Crystal; Space group; Case; Functional; Result
Cu4Pd4Pt; I4/mmm; (110) surface, 11.4 Å film; optPBE-vdW; workfunction 5.19 eV
K4Ta3NbO12; Im-3m; neutral O interstitial, 40-atom cell; DD-RSH-CAM; "theoretical width of the largest electronic gap close to EF 4.093 eV; theoretical electronic gap between occupied and empty levels 4.093 eV"